Simulation summary

[rev-vdW-DF2] CH2CO/RuAl(110) with mixed Al/Ru termination (remark: some starts fell apart, so it may be short-lived): shortest adsorbate-to-substrate C–Ru bond distance = 2.02 Å, shortest adsorbate-to-substrate C–Al bond distance = 2.50 Å, shortest adsorbate-to-substrate O–Al bond distance = 1.88 Å, shortest adsorbate-to-substrate O–Ru bond distance = 2.38 Å, internal C-H bond length of the adsorbate = 1.09 Å, intra-adsorbate C–C bond length = 1.41 Å